DFT results

DyNd3S6 (#148) by HSE06 (remark: 4f levels left out) -> theoretical smallest direct gap 3.56 eV
O8SrV2Zr (#12) by r2SCAN -> d_NN(V–O) 1.64 Å, d_NN(Zr–O) 2.07 Å, d_NN(Sr–O) 2.57 Å
C5H6CoO4 (P2/c) by r2SCAN+rVV10 -> modulus of rigidity (G) 9.2 GPa, Young's modulus 23.8 GPa, Poisson ratio 0.29, ρ 2.15 g/cc, modulus of hydrostatic compression 16.4 GPa, universal elastic anisotropy (A_U) 2.7
O6PtTeZn (#102) by r2SCAN -> valence-band separation E_v1 − E_v2 0.00 eV
CuS5Sr2Ti (#36) by r2SCAN -> electric field gradient V_zz at Cu -3.28 ×10²¹ V/m², η_Q(Cu) 0.88, absolute value of the nuclear quadrupole coupling constant of copper 17.4 MHz, maximum copper nuclear quadrupole resonance (NQR) frequency 9.77 MHz, electric field gradient V_zz at Ti -3.88 ×10²¹ V/m², η_Q(Ti) 0.28
LaMoN3 (C2/c) by r2SCAN -> Pugh's ratio B/G 2.38, longitudinal sound velocity v_L 5.01 km/s, v_t 2.60 km/s, mean sound velocity v_m 2.91 km/s, Debye temperature 342 K, minimum lattice thermal conductivity 0.88 W m⁻¹ K⁻¹
N8Nb3Sc3Ti (#166) by r2SCAN -> unscreened intraband plasma energy 4.49 eV, minimum unscreened plasma energy over polarizations 3.38 eV, lowest volume plasmon energy E_p 13.59 eV, absorptance averaged over the solar spectrum in the opaque limit 54 %, VLT (10 nm film) 48 %, hyperbolic window width 0.18 eV
C6ScTa5 (#12) by r2SCAN -> elastic constant C44 253 GPa, elastic constant C55 251 GPa, elastic constant C66 225 GPa, elastic constant C15 -38.8 GPa, elastic constant C25 41.4 GPa, elastic constant C35 0.4 GPa
N6Na3PuTh2 (#12) by r2SCAN -> b-axis hole mass m_h,b 0.77 m₀, effective mass of holes in the a direction 0.89 m₀
CrO8RuSr4 (#65) by r2SCAN+U -> net magnetization 0.00 μB per atom
HoNa2PuTe4 (#10) by r2SCAN+rVV10 -> effective mass of holes in the a direction 0.28 m₀, b-axis hole mass m_h,b 0.84 m₀, effective mass of holes along c* 2.5 m₀
C10H8CuN2O6PV (#2) by r2SCAN+rVV10 -> first-order pressure coefficient of the electronic gap -1.7 meV/GPa, theoretical slope of E_g versus the natural logarithm of volume 0.03 eV, theoretical a_V (lowest direct gap) -0.04 eV, modulus of hydrostatic compression 20.0 GPa
Ca2Fe3Mn5O24Sr6 (#3) by r2SCAN+U -> Sr 4d projected DOS at the Fermi level (states/eV per Sr atom) 0.003, Ca 3d projected DOS at the Fermi level (states/eV per Ca atom) 0.003, Mn 3d projected DOS at the Fermi level (states/eV per Mn atom) 0.036, Fe 3d projected DOS at the Fermi level (states/eV per Fe atom) 0.14, O 2p projected DOS at the Fermi level (states/eV per O atom) 0.10
CsIrO8P2 (#12) by r2SCAN -> energy separation to the next valence band of the same spin 0.10 eV
PbPaBr6 (R-3) by r2SCAN+rVV10 -> electron effective mass in the ab plane 3.5 m₀, electron effective mass m_e* along the c direction 2.8 m₀
Al8Ir2Mn (#71) by r2SCAN -> formation energy from the elements -0.58 eV atom⁻¹
FeO8PaSi2 (#119) by r2SCAN+U -> volume per atom 11.3 Å³ per atom
IrPd2Sc4Sn (#166) by r2SCAN -> n(Sn 5s) per atom summed over filled states 1.4, tin 5s band centre (filled states only, Fermi level at zero) -8.02 eV, n(Sn 5p) per atom summed over filled states 3.3, tin 5p band centre (filled states only, Fermi level at zero) -2.96 eV
C14H13ClN2PdS (#2) by r2SCAN+rVV10 -> electron DOS mass m_de 9.0 m₀, 300 K effective density of conduction-band states N_C 6.8e+20 per cm³, energy offset of the second conduction band from the first 0.10 eV, valence-band hole effective mass 7.7 m₀, density-of-states mass m_d* for holes 7.2 m₀, effective DOS N_v (T = 300 K) 4.8e+20 per cm³
Cu3PdSb4Sr2 (#115) by r2SCAN -> Drude plasma energy ħΩ_p 4.20 eV, v_F,rms 6.38 ×10⁵ m/s, ρλ 19.5 ×10⁻¹⁶ Ω m², minimum plasma energy ħω_p 3.09 eV, highest plasma frequency ω_p in any direction 4.66 eV, electrical resistivity times electron mean free path (ρ·λ) for transport along the best axis 16.1 ×10⁻¹⁶ Ω m²
BaPdRhSb2 (#129) by r2SCAN -> product of resistivity and electron mean free path along the least favourable axis 33.7 ×10⁻¹⁶ Ω m²
ordered Ba0.5Sr0.5Ni2Sn (#187) by r2SCAN -> volume per atom 22.4 Å³ per atom
YRuO4 (P21/c) by r2SCAN shifted to the HSE06 gap -> refractive index at 589 nm for light polarized at 5° to a 3.15, refractive index n along [010] at λ = 589 nm 3.42, principal refractive index at 589 nm (axis nearly normal to the ab plane) 3.58
As2InNaRb2 (#72) by HSE06 -> theoretical smallest direct gap 1.40 eV, theoretical E_gap with SO coupling 1.30 eV